Calculated properties

monoclinic Al<sub>7</sub>BN<sub>8</sub> (space group Cm), Si interstitial (Si<sub>i</sub>), ordered alloy by r2SCAN (remark: this charge state isn't settled) => nearest-neighbour distance d<sub>NN</sub> of Si (neighbour: N), charge 0 1.77 Å